Ni(100) slab, initially bare, with H surface coverage of 4.2 atoms per square nanometre, 0.96 nm² cell
functional: RPBE//r2SCAN+rVV10
remark: a rebuilt layer, which a real surface needn't reach; its electronic state is in doubt; r2SCAN+rVV10 missed its lab check on level shifts
work function: 4.77 eV
change in work function from the unmodified surface: 0.00 eV

WSi2 [I4/mmm], free-standing 0.68 nm thick (110) film, 3 atomic layers, with 5.6 N atoms/nm² adsorbed in an ordered layer on the top face
functional: r2SCAN
remark: this method missed its lab check on elements' work functions
work function (mean of the top and bottom faces): 4.92 eV

Cu(110) slab, initially bare, with I surface coverage of 2.8 atoms per square nanometre, 0.72 nm² cell
functional: r2SCAN+rVV10
remark: this method missed its lab check on level shifts
work function: 4.47 eV
change in work function from the unmodified surface: -0.07 eV

initially bare RuAl(110), after adsorbing 1.0 O per nm², 1.00 nm² cell
functional: rev-vdW-DF2//r2SCAN+rVV10
remark: r2SCAN+rVV10 missed its lab check on level shifts; r2SCAN+rVV10's magnetism here may be an artefact
work function: 5.06 eV
change in work function from the unmodified surface: 0.13 eV

Ti on Rh(110) in pseudomorphic registry, 1 monolayer
functional: r2SCAN+rVV10
remark: the slab's magnetism may be an artefact
work function: 3.23 eV
shortest distance from the first layer to substrate Rh: 2.46 Å
Bader charge per atom of the first layer: 1.16 e
magnitude of the top layer's Hirshfeld spin moment per atom: 0.01 μB
top layer's d-band centre relative to the Fermi level: 0.74 eV

an adlayer of OH on Si-terminated NiSi2(111), 1.15 nm² cell
functional: rev-vdW-DF2
work function (7.8 per nm²): 4.59 eV
mean Bader charge per adsorbate (7.8 per nm²): -0.80 e

Al(111) slab, initially bare, with O surface coverage of 4.8 atoms per square nanometre, 0.83 nm² cell
functional: rev-vdW-DF2//r2SCAN+rVV10
remark: r2SCAN+rVV10 missed its lab check on level shifts
work function: 4.27 eV
change in work function from the unmodified surface: 0.03 eV

atomic Ni overlayer on the Al-Ni co-terminated (110) face of NiAl, 0.94 nm² cell
functional: rev-vdW-DF2
work function (1.1 per nm²): 4.69 eV
mean Bader charge per adsorbate (1.1 per nm²): -0.66 e
work function (17.0 per nm²): 5.16 eV
mean Bader charge per adsorbate (17.0 per nm²): -0.36 e
work function (19.2 per nm²): 5.13 eV
mean Bader charge per adsorbate (19.2 per nm²): -0.32 e

initially bare Ru(0001), after adsorbing 7.9 N per nm², 0.76 nm² cell
functional: RPBE//r2SCAN+rVV10
remark: r2SCAN+rVV10 missed its lab check on level shifts
work function: 5.71 eV
change in work function from the unmodified surface: 0.91 eV

CoSi2 [Fm-3m], freestanding (111) thin film (t = 1.23 nm), 12 atomic layers, both faces Si-terminated and cut 0.77 Å above the next Co layer, with 8.2 N atoms/nm² adsorbed in an ordered layer on the top face
functional: r2SCAN
remark: this method missed its lab check on elements' work functions; the adsorbed layer is unstable against desorbing as molecules
work function (mean of the top and bottom faces): 5.39 eV

N/δ-Ni2Si(100), Ni-terminated, axes b < a < c, 1.05 nm² cell
functional: rev-vdW-DF2
remark: the surface itself rearranges; at best metastable in rev-vdW-DF2; may be far too high, as forms that rebuild the surface were set aside
work function (11.5 per nm²): 6.25 eV
mean Bader charge per adsorbate (11.5 per nm²): -1.45 e

an adlayer of atomic B on Co(0001), 0.85 nm² cell
functional: rev-vdW-DF2
remark: may be far too high, as forms that rebuild the surface were set aside
work function (9.4 per nm²): 4.97 eV
mean Bader charge per adsorbate (9.4 per nm²): -0.11 e

an adlayer of C2H4 on Rh(211), 1.07 nm² cell
functional: rev-vdW-DF2
work function (6.6 per nm²): 4.27 eV
mean Bader charge per adsorbate (6.6 per nm²): -0.16 e

a rearranged form of bare C54-TiSi2(001), after adsorbing 5.1 H per nm², 1.57 nm² cell
functional: rev-vdW-DF2//r2SCAN+rVV10
work function: 4.68 eV
change in work function from the unmodified surface: 0.10 eV

MoP [P-6m2], freestanding NW (wire axis ∥ [10-10], D = 1.2 nm), 44 atoms per repeat, as Mo22P22
functional: RPBE on rescaled r2SCAN geometries
remark: this method missed its lab check on elements' work functions
work function: 4.24 eV

an adlayer of N(CH3)2 on Si-terminated NbSi2(10-12), 1.53 nm² cell
functional: rev-vdW-DF2
remark: the surface itself rearranges
work function (4.6 per nm²): 3.39 eV
mean Bader charge per adsorbate (4.6 per nm²): -0.76 e
work function (5.2 per nm²): 3.26 eV
mean Bader charge per adsorbate (5.2 per nm²): -0.76 e
work function (5.9 per nm²): 3.08 eV
mean Bader charge per adsorbate (5.9 per nm²): -0.76 e

IrSi [Pnma], freestanding NW (wire axis ∥ [010], D = 0.74 nm), 10 atoms per repeat, as Ir5Si5
functional: r2SCAN
remark: this method missed its lab check on elements' work functions; magnetic here, unlike the bulk, perhaps spuriously
work function: 4.58 eV

Au [Fm-3m], freestanding NW (wire axis ∥ [110], D = 1.52 nm), 30 atoms per repeat
functional: RPBE on rescaled r2SCAN geometries
remark: this method missed its lab check on elements' work functions
work function: 4.95 eV

one Bi atom on free-standing nanoporous graphene with a pore made by removing one carbon hexagon, its 6 rim atoms replaced by N, where it lands, in a periodic sheet of 66 atoms
functional: r2SCAN+rVV10
work function (on the atom's side): 4.08 eV

pseudomorphic V on Fe(100), 3 monolayers
functional: r2SCAN+rVV10
remark: the program warned about an electronic state
work function: 3.62 eV
shortest distance from the first layer to substrate Fe: 2.47 Å
Bader charge per atom of the first layer: 0.43 e
magnitude of the top layer's Hirshfeld spin moment per atom: 1.53 μB
top layer's d-band centre relative to the Fermi level: 0.78 eV

Co grown pseudomorphically on clean WC(0001) with W termination, 2 monolayers
functional: r2SCAN+rVV10
work function: 3.99 eV
shortest distance from the first layer to substrate W: 2.64 Å
Bader charge per atom of the first layer: -0.18 e
magnitude of the top layer's Hirshfeld spin moment per atom: 2.04 μB
top layer's d-band centre relative to the Fermi level: -1.80 eV

an adlayer of CH3O on Si-terminated PtSi(011) (axes b < a < c), 1.58 nm² cell
functional: rev-vdW-DF2
remark: the surface itself rearranges
work function (5.7 per nm²): 3.97 eV
mean Bader charge per adsorbate (5.7 per nm²): -0.80 e
work function (6.3 per nm²): 3.85 eV
mean Bader charge per adsorbate (6.3 per nm²): -0.80 e

layer of atomic nitrogen adsorbed on silicon-terminated HfSi(210) (cell axes ordered b < c < a), 1.07 nm² cell
functional: rev-vdW-DF2
remark: the surface itself rearranges; at best metastable in rev-vdW-DF2; lies above a mixture of thinner and denser layers in rev-vdW-DF2
work function (12.2 per nm²): 4.85 eV
mean Bader charge per adsorbate (12.2 per nm²): -1.90 e
work function (13.1 per nm²): 4.35 eV
mean Bader charge per adsorbate (13.1 per nm²): -1.94 e

Al(CH3) adsorbed on Ir(111), 1.03 nm² cell
functional: rev-vdW-DF2
remark: at best metastable in rev-vdW-DF2; a forced packing, past saturation
work function (12.6 per nm²): 3.52 eV
mean Bader charge per adsorbate (12.6 per nm²): 1.27 e

W [Im-3m], free-standing 0.61 nm diameter [111] nanowire, 5 atoms per repeat
functional: PBEsol on rescaled r2SCAN geometries
remark: this method missed its lab check on elements' work functions
work function: 4.39 eV

clean (110) facet of Mo, inhibitor layer of hexanethiol (bound by HexSH → C6H13* + S* + ½ H2), 1.54 nm² cell, 0.7 molecules per nm²
functional: r2SCAN+rVV10
remark: the first product reacted further; this form may be reached only by further steps
work function: 4.14 eV

CH3CH(CH3)O-covered Al-terminated γ-TiAl(110), 1.37 nm² cell
functional: rev-vdW-DF2
remark: the surface itself rearranges
work function (5.1 per nm²): 2.85 eV
mean Bader charge per adsorbate (5.1 per nm²): -0.96 e
work function (5.8 per nm²): 3.37 eV
mean Bader charge per adsorbate (5.8 per nm²): -0.91 e

Ru on Nb(110) in pseudomorphic registry, 3 monolayers
functional: r2SCAN+rVV10
work function: 4.60 eV
shortest distance from the first layer to substrate Nb: 2.64 Å
Bader charge per atom of the first layer: -0.45 e
magnitude of the top layer's Hirshfeld spin moment per atom: 0.93 μB
top layer's d-band centre relative to the Fermi level: -1.33 eV

pseudomorphic Ir on TiN(111) with a full monolayer of O on the next N sites, 2 monolayers
functional: r2SCAN+rVV10
remark: an idealized termination
work function: 5.44 eV
shortest distance from the first layer to substrate O: 2.09 Å
Bader charge per atom of the first layer: 0.25 e
magnitude of the top layer's Hirshfeld spin moment per atom: 0.84 μB
top layer's d-band centre relative to the Fermi level: -2.13 eV

Ag [Fm-3m], freestanding NW (wire axis ∥ [100], D = 1.06 nm), 21 atoms per repeat
functional: r2SCAN
remark: this method missed its lab check on elements' work functions
work function: 4.07 eV

(001) facet of θ-CuAl2, Al-terminated, with adsorbed N(CH3)3, 1.46 nm² cell
functional: rev-vdW-DF2
work function (0.7 per nm²): 3.28 eV
mean Bader charge per adsorbate (0.7 per nm²): -0.11 e
work function (1.4 per nm²): 2.71 eV
mean Bader charge per adsorbate (1.4 per nm²): -0.13 e
work function (2.1 per nm²): 2.32 eV
mean Bader charge per adsorbate (2.1 per nm²): -0.14 e

Hf on Mo(100) in pseudomorphic registry, 3 monolayers
functional: r2SCAN+rVV10
remark: the slab's magnetism may be an artefact
work function: 4.25 eV
shortest distance from the first layer to substrate Mo: 2.86 Å
magnitude of the top layer's Hirshfeld spin moment per atom: 0.60 μB
top layer's d-band centre relative to the Fermi level: 1.75 eV